First-principles data

- InScN2 (space group R-3m, #166): DFT-PBE bulk elastic modulus 179 GPa
- monoclinic HfO2 (space group P21/c), neutral Hf vacancy, 24-atom cell: DFT-PBEsol total spin moment per cell 4 μB, largest atomic spin magnetic moment 0.704 μB
- Al5LiO8 (space group Pmna, #53): DFT-PBEsol cell parameter a 5.632 angstrom, b 5.587 angstrom, cell parameter along the c axis 7.896 angstrom
- TaSi3C4 (space group P3m1, #156), Ga replacing Si (Ga_Si) (site 2 of 3), 1-in-12 replacement: DFT-PBE cell parameter a 3.187 angstrom, cell parameter along the c axis 10.60 angstrom, average distance from the impurity site to the 4 nearest atoms 2.033 angstrom, relative change in volume per atom 1.254 %
- GaIn2Sb3Te9, ultrathin sheet: DFT (LDA) heat of formation -0.11 eV atom⁻¹
- SnTaS4, ultrathin sheet: DFT-r2SCAN vacuum work function 5.52 eV
- BAlAsSb (space group R3m, #160), (11-20) slab, 7.7 Å thin film: RPBE electron affinity (EA) 4.27 eV
- Cd6S5Se (space group P3m1), neutral Cd vacancy (site 6 of 6), 36-atom cell, from the pure elements: MACE-MPA-0 (machine-learned potential) formation energy 2.65 eV
- MoWTe4 (space group Pmn2_1, #31): r2SCAN+SOC (remark: doubtful: it includes the strain energy of another functional's geometry) heat of formation -0.16 eV atom⁻¹
- ZrHfN (space group Pmn2_1, #31), (100) slab, 6.5 Å thin film: DFT-PBE vacuum work function 3.19 eV
- zinc-blende GaN (space group F-43m): DFT-PBE calculated band gap E_g 1.88 eV; vs experimental value: band gap = 3.3 eV (zincblende, 0 K, direct)
- TiSc3N4 (space group Pm-3m, #221), Pb replacing Ti (Pb_Ti), 1-in-4 replacement: DFT-PBE substitutional energy 6.28 eV
- B1 LiH, (110) slab, 9.8 Å thin film: DFT-PBEsol (remark: doubtful) slab thickness between the outermost nuclei 8.369 angstrom, minimum nearest-neighbour distance 1.880 angstrom
- Sn2Ge3Si3 (space group P1, #1): DFT-PBEsol cell parameter a 4.091 angstrom, b 7.061 angstrom, cell parameter along the c axis 7.123 angstrom
- Zn2NCl (space group P3m1, #156), ultrathin sheet, thickness of 2 layers: PBE+D3(BJ) cleavage energy E_cl 0.38 J/m^2
- V4Ta, thin (110)-oriented layer, parent-cubic {321} orientation, with a thickness of about 8 Å: DFT-PBE density of states N(E) averaged over approximately E_F ± 0.2 eV 1.470 states/eV per atom
- HfZrO4 (space group Pmmn), (010) surface, 5.4 Å film: HSE06@PBE electron affinity (EA) 1.52 eV
- PtCu2 (space group I4/mmm), (001) surface, 9.8 Å film: DFT (LDA) vacuum work function 4.79 eV
- MgZnO2 (space group P3m1), (11-20) surface, 4.9 Å film: PW91 surface energy 1.30 J/m^2
- LiO4I (space group I4_1/a, #88): DFT (LDA) (remark: doubtful: it includes the strain energy of another functional's geometry) heat of formation -0.96 eV atom⁻¹
- tetragonal CrB, (110) slab, 4.1 Å thin film: DFT-PBEsol surface energy 3.33 J/m^2
- Mo3CrN4 (space group P-6m2): DFT-r2SCAN heat of formation -0.46 eV atom⁻¹
- Sc5Y2N7 (space group R-3m, #166): PET-OMat-S (machine-learned potential) heat of formation -1.88 eV atom⁻¹
- WN (space group P63/mmc), neutral W vacancy (site 2 of 2), 32-atom cell: DFT-PBEsol average outward relaxation of the first-neighbor shell around the defect -0.006 angstrom, largest displacement of a host atom 0.102 angstrom